DFT results

formula  space group  case  theory  remark  result
θ-alumina  -  diffusion of O-site N via O vacancies, path: the lowest for long-range travel along one line, charge -1  DD-r2SCAN  a rival form or path lies close; not checked against measurements  migration volume (positive if pressure raises the barrier) 1.8 Å³; slope of the migration barrier with tensile biaxial strain in the (001) plane -23 meV/%; slope of the migration barrier with tensile strain under uniaxial stress along [100] 64 meV/%
hcp cobalt  P63/mmc  diffusion of Co-site Pd via Co vacancies, path: the lowest for long-range travel  RPBE  a rival form or path lies close; this method missed its lab check  migration volume (positive if pressure raises the barrier) 1.8 Å³; slope of the migration barrier with tensile biaxial strain in the (001) plane -22 meV/%; slope of the migration barrier with tensile strain under uniaxial stress along [100] (minimum over orientations) -41 meV/%; slope of the migration barrier with tensile strain under uniaxial stress along [100] (maximum over orientations) 48 meV/%
zinc-blende gallium phosphide  F-43m  migration of the Zn interstitial, path: the lowest for long-range travel, charge 0  DFT-r2SCAN  a rival form or path lies close; not checked against measurements  migration volume (positive if pressure raises the barrier) -1.0 Å³; slope of the migration barrier with tensile biaxial strain in the (001) plane (minimum over orientations) -22 meV/%; slope of the migration barrier with tensile biaxial strain in the (001) plane (maximum over orientations) 63 meV/%; slope of the migration barrier with tensile strain under uniaxial stress along [110] (minimum over orientations) -13 meV/%; slope of the migration barrier with tensile strain under uniaxial stress along [110] (maximum over orientations) 52 meV/%
fcc aluminum  -  diffusion of Al-site Au via Al vacancies, path: the lowest for long-range travel  DFT-r2SCAN  a rival form or path lies close; the same calculation in PBEsol missed its lab check  migration volume (positive if pressure raises the barrier) 4.2 Å³; slope of the migration barrier with tensile biaxial strain in the (111) plane (minimum over orientations) -33 meV/%; slope of the migration barrier with tensile biaxial strain in the (111) plane (maximum over orientations) -19 meV/%; slope of the migration barrier with tensile strain under uniaxial stress along [100] (minimum over orientations) -49 meV/%; slope of the migration barrier with tensile strain under uniaxial stress along [100] (maximum over orientations) 12 meV/%
CuAu-I ordered InGaAs2  P-4m2  He migration by the interstitial mechanism, an ordered alloy, path: the lowest for long-range travel within one plane, charge 0  DFT-PBEsol  a rival form or path lies close; not checked against measurements  migration volume (positive if pressure raises the barrier) 2.2 Å³; slope of the migration barrier with tensile biaxial strain in the (001) plane -9 meV/%; slope of the migration barrier with tensile strain under uniaxial stress along [100] of the tetragonal cell (minimum over orientations) -20 meV/%; slope of the migration barrier with tensile strain under uniaxial stress along [100] of the tetragonal cell (maximum over orientations) 11 meV/%
tantalum  Im-3m  diffusion of Ta-site Ti via Ta vacancies, path: the lowest for long-range travel  DFT-PBEsol  a rival form or path lies close; this method missed its lab check  migration volume (positive if pressure raises the barrier) -0.2 Å³; slope of the migration barrier with tensile biaxial strain in the (110) plane (minimum over orientations) -44 meV/%; slope of the migration barrier with tensile biaxial strain in the (110) plane (maximum over orientations) 49 meV/%; slope of the migration barrier with tensile strain under uniaxial stress along [100] (minimum over orientations) 0 meV/%; slope of the migration barrier with tensile strain under uniaxial stress along [100] (maximum over orientations) 1 meV/%
diamond (carbon)  -  migration of the vanadium interstitial, path: the lowest for long-range travel, charge +1  DFT-HSE06  the same calculation in r2SCAN missed its lab check  migration volume (positive if pressure raises the barrier) 0.6 Å³; slope of the migration barrier with tensile biaxial strain in the (001) plane -31 meV/%; slope of the migration barrier with tensile strain under uniaxial stress along [110] (minimum over orientations) -249 meV/%; slope of the migration barrier with tensile strain under uniaxial stress along [110] (maximum over orientations) 218 meV/%
C-type yttrium oxide  -  diffusion of O-site S via O vacancies, path: the lowest for long-range travel, charge +2  DFT-r2SCAN  a rival form or path lies close; not checked against measurements  migration volume (positive if pressure raises the barrier) 3.6 Å³; slope of the migration barrier with tensile biaxial strain in the (001) plane (minimum over orientations) -108 meV/%; slope of the migration barrier with tensile biaxial strain in the (001) plane (maximum over orientations) 56 meV/%; slope of the migration barrier with tensile strain under uniaxial stress along [110] (minimum over orientations) -109 meV/%; slope of the migration barrier with tensile strain under uniaxial stress along [110] (maximum over orientations) 101 meV/%
sphalerite (zinc sulfide)  -  migration of the Ga interstitial, path: the lowest for long-range travel, charge +3  DFT-PBEsol  a rival form or path lies close; not checked against measurements  migration volume (positive if pressure raises the barrier) 2.7 Å³; slope of the migration barrier with tensile biaxial strain in the (001) plane (minimum over orientations) -63 meV/%; slope of the migration barrier with tensile biaxial strain in the (001) plane (maximum over orientations) 21 meV/%; slope of the migration barrier with tensile strain under uniaxial stress along [110] (minimum over orientations) -32 meV/%; slope of the migration barrier with tensile strain under uniaxial stress along [110] (maximum over orientations) 27 meV/%
cubic Sc2O3  Ia-3  Ga migration by the vacancy mechanism, path: the lowest for long-range travel, on Sc's site, paired with a vacancy of Sc, charge -3  DFT-HSE06  a rival form or path lies close; not checked against measurements  migration volume (positive if pressure raises the barrier) -2.2 Å³; slope of the migration barrier with tensile biaxial strain in the (001) plane (minimum over orientations) -32 meV/%; slope of the migration barrier with tensile biaxial strain in the (001) plane (maximum over orientations) 141 meV/%; slope of the migration barrier with tensile strain under uniaxial stress along [110] (minimum over orientations) -48 meV/%; slope of the migration barrier with tensile strain under uniaxial stress along [110] (maximum over orientations) 100 meV/%